orthorhombic ZrMoN₂ (zirconium molybdenum nitride) [Pnma, No. 62] was studied in r2SCAN+DMFT at 600 K, paramagnetic, where its effective mass enhancement from dynamical mean-field theory equals 1.06, its DMFT electronic specific heat coefficient per formula unit equals 2.6 mJ/(mol K²), its DMFT instantaneous local magnetic moment equals 1.674 μ_B, its long-time μ_loc (DMFT) equals 0.08 μ_B and its calculated paramagnetic-phase band gap from dynamical mean-field theory equals 0.0 eV. Ti4GeN3 [P63/mmc] was studied in PBEsol+DMFT at 600 K, paramagnetic, where its effective mass enhancement from dynamical mean-field theory equals 1.18, its DMFT electronic specific heat coefficient per formula unit equals 11.2 mJ/(mol K²), its DMFT instantaneous local magnetic moment equals 1.546 μ_B, its long-time μ_loc (DMFT) equals 0.10 μ_B and its calculated paramagnetic-phase band gap from dynamical mean-field theory equals 0.0 eV. Within r2SCAN+DMFT at 600 K, paramagnetic, epsilon-TaN [P-62m, No. 189] is found to have an effective mass enhancement from dynamical mean-field theory of 1.04, a DMFT electronic specific heat coefficient per formula unit of 0.4 mJ/(mol K²), a DMFT instantaneous local magnetic moment of 1.578 μ_B, a long-time μ_loc (DMFT) of 0.06 μ_B and a calculated paramagnetic-phase band gap from dynamical mean-field theory of 0.0 eV. Experimentally, it has a band gap of 0 eV (ε, hexagonal, a metal, no gap). hexagonal ZnTi₄N₃ (zinc titanium nitride) [P6₃/mmc, No. 194] was studied in PBEsol+DMFT at 600 K, paramagnetic, where its effective mass enhancement from dynamical mean-field theory equals 1.18, its DMFT electronic specific heat coefficient per formula unit equals 12.4 mJ/(mol K²), its DMFT instantaneous local magnetic moment equals 1.557 μ_B, its long-time μ_loc (DMFT) equals 0.14 μ_B and its calculated paramagnetic-phase band gap from dynamical mean-field theory equals 0.0 eV.